Calculated properties

| compound | symmetry | method | result |
|---|---|---|---|
| CaBe2N2 | I4/mcm | r2SCAN meta-GGA | density 2.73 g cm⁻³; decomposition energy (negative if stable) -92 meV atom⁻¹; atomisation energy per atom 5.13 eV atom⁻¹ |
| BaNi2F6 | P-31m | r2SCAN meta-GGA | incompressibility 72 GPa |